compound & case & theory & result \\
\hline
Sr+Ti co-substituted GaN in the zinc blende structure (cation site fractions: Sr 12.5%, Ti 12.5%) & fully relaxed, single Ga$_{36}$Sr$_6$Ti$_6$N$_{48}$ SQS & r²SCAN+rVV10 & effective coordination number of Ga 3.9; mean bond distance of Ga to its bonded neighbours 1.962 angstrom; effective coordination number of Ti 3.9; mean bond distance of Ti to its bonded neighbours 1.925 angstrom; effective coordination number of Sr 4.0; mean bond distance of Sr to its bonded neighbours 2.384 angstrom \\
GaN in the flat-layer P6_3/mmc-type hexagonal structure (planarity imposed), 33.3% of cation sites occupied by Sc & fully relaxed, single Ga$_{32}$Sc$_{16}$N$_{48}$ SQS & r²SCAN+rVV10 & effective coordination number of Ga 4.0; mean bond distance of Ga to its bonded neighbours 1.999 angstrom; effective coordination number of Sc 4.7; mean bond distance of Sc to its bonded neighbours 2.124 angstrom; effective coordination number of N 4.2; mean bond distance of N to its bonded neighbours 2.038 angstrom \\
Ca+Hf co-substituted GaN in the zinc blende structure (cation site fractions: Ca 25%, Hf 25%) & fully relaxed, single Ga$_{24}$Ca$_{12}$Hf$_{12}$N$_{48}$ SQS & r²SCAN+rVV10 & effective coordination number of Ga 3.8; mean bond distance of Ga to its bonded neighbours 1.975 angstrom; effective coordination number of Hf 3.9; mean bond distance of Hf to its bonded neighbours 2.049 angstrom; effective coordination number of Ca 3.9; mean bond distance of Ca to its bonded neighbours 2.293 angstrom \\
Sr and Zr co-doped wurtzite GaN (4.17% and 4.17% of cation sites, respectively) & fully relaxed, single Ga$_{44}$Sr$_2$Zr$_2$N$_{48}$ SQS & r²SCAN+rVV10 & effective coordination number of Ga 4.0; mean bond distance of Ga to its bonded neighbours 1.952 angstrom; effective coordination number of Sr 4.0; mean bond distance of Sr to its bonded neighbours 2.369 angstrom; effective coordination number of Zr 4.0; mean bond distance of Zr to its bonded neighbours 2.063 angstrom \\
Li+Zr co-substituted rocksalt GaN (cation-site fractions: 4.17% Li, 8.33% Zr) & fully relaxed, single Ga$_{42}$Zr$_4$Li$_2$N$_{48}$ SQS & r²SCAN+rVV10 & effective coordination number of Ga 5.8; mean bond distance of Ga to its bonded neighbours 2.109 angstrom; effective coordination number of Li 5.9; mean bond distance of Li to its bonded neighbours 2.232 angstrom; effective coordination number of Zr 5.9; mean bond distance of Zr to its bonded neighbours 2.178 angstrom \\
GaN in the flat-layer P6_3/mmc-type hexagonal structure (planarity imposed), 8.33% of cation sites occupied by Lu & in-plane cell vectors of the wurtzite phase's (0001) plane scaled by -2% biaxial strain, one special quasi-random Ga$_{44}$Lu$_4$N$_{48}$ cell & r²SCAN+rVV10 & effective coordination number of Ga 3.1; mean bond distance of Ga to its bonded neighbours 1.841 angstrom; effective coordination number of Lu 4.4; mean bond distance of Lu to its bonded neighbours 2.153 angstrom; effective coordination number of N 3.0; mean bond distance of N to its bonded neighbours 1.849 angstrom \\
Ga:Hf$_{0.5}$Zr$_{0.5}$O$_2$ in the antipolar Pbca phase, 12.5 cation% Ga, with compensating V_O on 3.12% of O sites & fully relaxed, single Hf$_{14}$Zr$_{14}$Ga$_4$O$_{62}$ SQS & r²SCAN+rVV10 & effective coordination number of Ga 5.5; mean bond distance of Ga to its bonded neighbours 2.005 angstrom; effective coordination number of Hf 6.5; mean bond distance of Hf to its bonded neighbours 2.116 angstrom; effective coordination number of Zr 6.7; mean bond distance of Zr to its bonded neighbours 2.144 angstrom \\
tetragonal (P42/nmc) Hf0.5Zr0.5O2 with Gd on 6.25% of the cation sites, Ga on 6.25% of the cation sites and compensating vacancies on 3.12% of the O sites & stress-free, one quasi-random Hf14Zr14Gd2Ga2O62 cell & r²SCAN+rVV10 & effective coordination number of Ga 4.1; mean bond distance of Ga to its bonded neighbours 1.892 angstrom; effective coordination number of O 3.3; mean bond distance of O to its bonded neighbours 2.134 angstrom \\
B1-phase GaN with Sc occupying 37.5% of cation sites & fully relaxed, single Ga$_{30}$Sc$_{18}$N$_{48}$ SQS & r²SCAN+rVV10 & effective coordination number of Ga 5.9; mean bond distance of Ga to its bonded neighbours 2.139 angstrom; effective coordination number of Sc 5.9; mean bond distance of Sc to its bonded neighbours 2.196 angstrom; effective coordination number of N 5.9; mean bond distance of N to its bonded neighbours 2.158 angstrom \\
gallium- and fluorine-doped tetragonal ZrO$_2$ (space group P42/nmc) with Ga on 3.12% of the cation sites and F on 1.56% of the anion sites & fully relaxed, single Zr$_{31}$GaO$_{63}$F SQS & r²SCAN+rVV10 & effective coordination number of Ga 4.0; mean bond distance of Ga to its bonded neighbours 1.890 angstrom; effective coordination number of Zr 6.6; mean bond distance of Zr to its bonded neighbours 2.149 angstrom; effective coordination number of O 3.2; mean bond distance of O to its bonded neighbours 2.139 angstrom \\
Ca and Ti co-doped wurtzite GaN (16.7% and 16.7% of cation sites, respectively) & (0001) film, biaxial strain ε = 0%, one quasi-random cation arrangement in a Ga$_{32}$Ca$_8$Ti$_8$N$_{48}$ cell & r²SCAN+rVV10 & effective coordination number of Ga 3.9; mean bond distance of Ga to its bonded neighbours 1.955 angstrom; effective coordination number of Ca 4.0; mean bond distance of Ca to its bonded neighbours 2.278 angstrom; effective coordination number of Ti 3.9; mean bond distance of Ti to its bonded neighbours 1.926 angstrom \\
zinc blende Ga0.75Sc0.25N with Lu on 8.33% of the cation sites & stress-free, one quasi-random Ga32Sc12Lu4N48 cell & r²SCAN+rVV10 & effective coordination number of Ga 4.0; mean bond distance of Ga to its bonded neighbours 1.966 angstrom; effective coordination number of Sc 4.0; mean bond distance of Sc to its bonded neighbours 2.074 angstrom; effective coordination number of Lu 4.0; mean bond distance of Lu to its bonded neighbours 2.151 angstrom \\
Zn and Ti co-doped wurtzite GaN (16.7% and 16.7% of cation sites, respectively) & fully relaxed, single Ga$_{32}$Zn$_8$Ti$_8$N$_{48}$ SQS & r²SCAN+rVV10 & effective coordination number of Ga 3.9; mean bond distance of Ga to its bonded neighbours 1.944 angstrom; effective coordination number of Zn 3.9; mean bond distance of Zn to its bonded neighbours 2.022 angstrom; effective coordination number of Ti 3.9; mean bond distance of Ti to its bonded neighbours 1.925 angstrom \\
Sc-doped wurtzite GaN with Sc on 50% of cation sites & (0001) film, biaxial strain ε = -3%, one quasi-random cation arrangement in a Ga$_{24}$Sc$_{24}$N$_{48}$ cell & r²SCAN+rVV10 & effective coordination number of Ga 4.0; mean bond distance of Ga to its bonded neighbours 1.950 angstrom; effective coordination number of Sc 4.0; mean bond distance of Sc to its bonded neighbours 2.064 angstrom; effective coordination number of N 3.9; mean bond distance of N to its bonded neighbours 1.999 angstrom \\
sphalerite-structure GaN:In (8.33 at.% of cations) & fully relaxed, single Ga$_{44}$In$_4$N$_{48}$ SQS & r²SCAN+rVV10 & effective coordination number of Ga 4.0; mean bond distance of Ga to its bonded neighbours 1.949 angstrom; effective coordination number of In 4.0; mean bond distance of In to its bonded neighbours 2.115 angstrom; effective coordination number of N 3.9; mean bond distance of N to its bonded neighbours 1.957 angstrom \\
dual cation-doped m-Hf$_{0.5}$Zr$_{0.5}$O$_2$ (P21/c) with Al on 3.12% and Ga on 3.12% of cation sites and charge-compensating vacancies on 1.56% of O sites & fully relaxed, single Hf$_{15}$Zr$_{15}$AlGaO$_{63}$ SQS & r²SCAN+rVV10 & effective coordination number of Ga 4.7; mean bond distance of Ga to its bonded neighbours 1.965 angstrom; effective coordination number of O 3.4; mean bond distance of O to its bonded neighbours 2.117 angstrom \\
wurtzite GaN with In on 50% of the cation sites & stress-free, one quasi-random Ga24In24N48 cell & r²SCAN+rVV10 & effective coordination number of Ga 4.0; mean bond distance of Ga to its bonded neighbours 1.967 angstrom; effective coordination number of In 4.0; mean bond distance of In to its bonded neighbours 2.138 angstrom; effective coordination number of N 3.8; mean bond distance of N to its bonded neighbours 2.033 angstrom \\
antipolar orthorhombic (Pbca) Hf0.5Zr0.5O2 with Ga on 3.12% of the cation sites, Sc on 3.12% of the cation sites and compensating vacancies on 1.56% of the O sites & stress-free, one quasi-random Hf15Zr15GaScO63 cell & r²SCAN+rVV10 & effective coordination number of Ga 5.0; mean bond distance of Ga to its bonded neighbours 1.966 angstrom; effective coordination number of Hf 6.8; mean bond distance of Hf to its bonded neighbours 2.133 angstrom; effective coordination number of Zr 6.7; mean bond distance of Zr to its bonded neighbours 2.141 angstrom \\
wurtzite Al0.83Sc0.17N with Ga on 50% of the cation sites & stress-free, one quasi-random Ga24Al16Sc8N48 cell & r²SCAN+rVV10 & effective coordination number of Ga 4.0; mean bond distance of Ga to its bonded neighbours 1.951 angstrom; effective coordination number of Al 4.0; mean bond distance of Al to its bonded neighbours 1.899 angstrom; effective coordination number of Sc 4.0; mean bond distance of Sc to its bonded neighbours 2.067 angstrom \\
wurtzite GaN doped with Si (12.5% of cation sites), charge-compensated by cation vacancies (4.17% of cation sites) & fully relaxed, single Ga$_{40}$Si$_6$N$_{48}$ SQS & r²SCAN+rVV10 & effective coordination number of Ga 4.0; mean bond distance of Ga to its bonded neighbours 1.937 angstrom; effective coordination number of Si 3.8; mean bond distance of Si to its bonded neighbours 1.759 angstrom; effective coordination number of N 3.7; mean bond distance of N to its bonded neighbours 1.903 angstrom \\
wurtzite GaN with Gd on 16.7% of the cation sites & (0001) film at +3% biaxial strain, one quasi-random Ga40Gd8N48 cell & r²SCAN+rVV10 & effective coordination number of Ga 3.9; mean bond distance of Ga to its bonded neighbours 1.985 angstrom; effective coordination number of Gd 4.1; mean bond distance of Gd to its bonded neighbours 2.280 angstrom; effective coordination number of N 3.7; mean bond distance of N to its bonded neighbours 2.005 angstrom \\
Zn+Ta co-substituted rocksalt GaN (cation-site fractions: 4.17% Zn, 2.08% Ta) & fully relaxed, single Ga$_{45}$Zn$_2$TaN$_{48}$ SQS & r²SCAN+rVV10 & effective coordination number of Ga 5.9; mean bond distance of Ga to its bonded neighbours 2.106 angstrom; effective coordination number of Ta 6.0; mean bond distance of Ta to its bonded neighbours 2.091 angstrom; effective coordination number of Zn 6.0; mean bond distance of Zn to its bonded neighbours 2.191 angstrom \\
Mg+Zr co-substituted GaN in the zinc blende structure (cation site fractions: Mg 12.5%, Zr 12.5%) & fully relaxed, single Ga$_{36}$Mg$_6$Zr$_6$N$_{48}$ SQS & r²SCAN+rVV10 & effective coordination number of Ga 4.0; mean bond distance of Ga to its bonded neighbours 1.955 angstrom; effective coordination number of Zr 4.0; mean bond distance of Zr to its bonded neighbours 2.057 angstrom; effective coordination number of Mg 4.0; mean bond distance of Mg to its bonded neighbours 2.056 angstrom \\
zinc blende GaN with Hf on 6.25% of the cation sites and compensating vacancies on 2.08% of the cation sites & stress-free, one quasi-random Ga44Hf3N48 cell & r²SCAN+rVV10 & effective coordination number of Ga 4.0; mean bond distance of Ga to its bonded neighbours 1.947 angstrom; effective coordination number of Hf 3.9; mean bond distance of Hf to its bonded neighbours 2.031 angstrom; effective coordination number of N 3.9; mean bond distance of N to its bonded neighbours 1.951 angstrom \\